MgCdAsCl [P3m1] / PET-OMat-S (machine-learned potential) / formation energy per atom -0.66 eV atom⁻¹
hexagonal MoC [P6<sub>3</sub>/mmc], P = 10 GPa / LDA / cell volume per atom 9.8 Å^3/atom